Simulation summary

## SiGe₂N₄ (space group P2₁/m), neutral silicon vacancy (V(Si)), 28-site supercell
revPBE+D3(BJ) results
net spin moment of the cell: 4 μB
largest spin moment on one atom: 0.613 μB

## Na2Mn2AsSb (space group P4mm), Zr substituting for Na (9-fold site), 1 in 8
GGA-PBE results
remark: doubtful: the moment doesn't fit the electron count, so bands are partly filled on this k-mesh
net spin moment of the cell: 0.872 μB
largest spin moment on one atom: 3.900 μB

## B2 CsBr, substitutional tellurium impurity at the bromine site (Te(Br)), substitution level 1/16
r²SCAN results
net spin moment of the cell: 1 μB
largest spin moment on one atom: 0.439 μB

## PbLi₄Se₂I₂ (space group P4/mmm), substitutional sulfur impurity at the iodine site (S(I)) (8-fold site), 25% S doping
RPBE results
net spin moment of the cell: 1 μB
largest spin moment on one atom: 0.119 μB

## 2H-InCuO₂, substitutional lead impurity at the indium site (Pb(In)), substitution level 1/8
HSE results
remark: doubtful
net spin moment of the cell: 0.500 μB
largest spin moment on one atom: 0.089 μB

## Ge3Si3N8 (space group Imm2), neutral Ge vacancy (4-fold site), 28-atom cell
GGA-PBEsol results
remark: doubtful
net spin moment of the cell: 0.125 μB
largest spin moment on one atom: 0.019 μB

## sulvanite-type Cu3TaSe4 (space group P-43m), neutral Ta vacancy, 32-atom cell
DFT-LDA results
remark: doubtful
net spin moment of the cell: 0.000 μB
largest spin moment on one atom: 0.000 μB

## cobalt chloride CoCl₂ (space group C2/m), neutral chlorine vacancy (V(Cl)), 36-site supercell
r²SCAN results
remark: doubtful
net spin moment of the cell: 0.333 μB
largest spin moment on one atom: 2.606 μB

## HgCd₅S₅Se (space group P31m), neutral cadmium vacancy (V(Cd)) (next to 4 S), 36-site supercell
HSE results
net spin moment of the cell: 2 μB
largest spin moment on one atom: 0.193 μB

## indium scandium aluminum oxide In₂ScAlO₆ (space group P6̄m2), neutral scandium vacancy (V(Sc)), 40-site supercell
GGA-PBE results
net spin moment of the cell: 3 μB
largest spin moment on one atom: 0.555 μB

## Ge₃N₄ (space group I4̄3d), substitutional carbon impurity at the nitrogen site (C(N)), substitution level 1/16
PBE+D3 results
net spin moment of the cell: 1 μB
largest spin moment on one atom: 0.424 μB

## MgSiO3 (space group C2/m), Al substituting for Mg, 1 in 6
GGA-PBE results
remark: doubtful
net spin moment of the cell: 0.332 μB
largest spin moment on one atom: 0.054 μB

## 2H-MoSe₂, substitutional aluminum impurity at the molybdenum site (Al(Mo)), doped at 1 in 8, biaxially strained by +3% in the (0001) plane
DFT-LDA results
remark: doubtful
net spin moment of the cell: 0.417 μB
largest spin moment on one atom: 0.091 μB

## Ti₂N₂ClBr, neutral titanium vacancy (V(Ti)) (site 2 of 2) in a sheet, 24-site supercell
GGA-PBEsol results
remark: doubtful: the moment doesn't fit the electron count, so bands are partly filled on this k-mesh
net spin moment of the cell: 3.499 μB
largest spin moment on one atom: 0.616 μB

## SbNi₂AlO₆ (space group R3), substitutional zinc impurity at the aluminum site (Zn(Al)), substitution level 1/4
DFT-LDA results
remark: doubtful
net spin moment of the cell: 1 μB

## BP (space group I4̄m2), neutral phosphorus vacancy (V(P)), 32-atom simulation cell, +1.6% equibiaxial strain parallel to (001)
GGA-PBE results
net spin moment of the cell: 0.998 μB
largest spin moment on one atom: 0.092 μB

## GeSi₃O₈ (space group C2/m), substitutional nitrogen impurity at the oxygen site (N(O)) (site 2 of 3), 4.17% N doping
GGA-PBE results
net spin moment of the cell: 1 μB
largest spin moment on one atom: 0.571 μB

## WTe2, I substituting for Te in a sheet, under +2% of biaxial strain in its plane, 7.14% I
GGA-PBEsol results
remark: doubtful: the moment doesn't fit the electron count, so bands are partly filled on this k-mesh
net spin moment of the cell: 0.542 μB
largest spin moment on one atom: 0.080 μB

## beta-Si₃N₄, substitutional aluminum impurity at the silicon site (Al(Si)), substitution level 1/12
PBE0 results
remark: doubtful
net spin moment of the cell: 0.500 μB
largest spin moment on one atom: 0.232 μB

## cubic SrTiO3 (space group Pm-3m), Ta substituting for Ti, 1 in 7
MS2 results
remark: doubtful
net spin moment of the cell: 0.325 μB
largest spin moment on one atom: 0.050 μB

## Hg₃Mg₂STe₄ (space group Cm), neutral magnesium vacancy (V(Mg)) (next to 4 Te), 30-site supercell
GGA-PBE results
remark: doubtful
net spin moment of the cell: 0.280 μB
largest spin moment on one atom: 0.031 μB

## CrMnO4 (space group P21/m), N substituting for O (next to 2 Cr and 1 Mn), 12.5% N
DFT-LDA results
net spin moment of the cell: 9 μB
largest spin moment on one atom: 2.660 μB

## sodium lithium sulfide Na₃LiS₄ (space group P3m1), substitutional nitrogen impurity at the sulfur site (N(S)) (site 4 of 8), 4.17% N doping
GGA-PBEsol results
net spin moment of the cell: 1 μB
largest spin moment on one atom: 0.401 μB

## rocksalt BaO, neutral oxygen vacancy (V(O)), 32-site supercell
LAK results
remark: doubtful: the moment doesn't fit the electron count, so bands are partly filled on this k-mesh
net spin moment of the cell: 1.773 μB
largest spin moment on one atom: 0.045 μB

## magnesium zinc oxide MgZnO₂ (space group R3̄m), substitutional nitrogen impurity at the oxygen site (N(O)), substitution level 1/14
DFT-LDA results
net spin moment of the cell: 1 μB
largest spin moment on one atom: 0.175 μB

## βII-VLi₃O₄, neutral copper at an interstitial site (Cuᵢ), 32-site supercell
r²SCAN results
net spin moment of the cell: 1 μB
largest spin moment on one atom: 0.433 μB

## Ga₃InTe₂Se₂ (space group P3m1), substitutional arsenic impurity at the selenium site (As(Se)) (site 1 of 2), 12.5% As doping
PBE+D3(BJ) results
remark: doubtful: the moment doesn't fit the electron count, so bands are partly filled on this k-mesh
net spin moment of the cell: 0.549 μB
largest spin moment on one atom: 0.040 μB

## InGa3Se2S2 (space group P3m1), P substituting for Se (site 2 of 2), 1 in 8
PBE+D3(BJ) results
remark: doubtful
net spin moment of the cell: 0.220 μB
largest spin moment on one atom: 0.029 μB

## Ga5AlN6 (space group Cm), neutral N vacancy (site 6 of 6), 24-atom cell
PBE+D3(BJ) results
remark: doubtful
net spin moment of the cell: 0.235 μB
largest spin moment on one atom: 0.028 μB

## Bi₂LaO₄Cl (space group P4/mmm), neutral interstitial chlorine (Clᵢ), 32-site supercell
r²SCAN results
remark: doubtful
net spin moment of the cell: 0.326 μB
largest spin moment on one atom: 0.044 μB

## Sn₂GeSiO₈ (space group Cmm2), neutral tin vacancy (V(Sn)) (site 1 of 2), 24-site supercell
PBE+D3(BJ) results
net spin moment of the cell: 3.984 μB
largest spin moment on one atom: 0.577 μB

## Zr₃GeO₈ (space group I4̄2m), substitutional vanadium impurity at the zirconium site (4-fold site), 8.33% V doping
GGA-PBEsol results
net spin moment of the cell: 1 μB
largest spin moment on one atom: 0.913 μB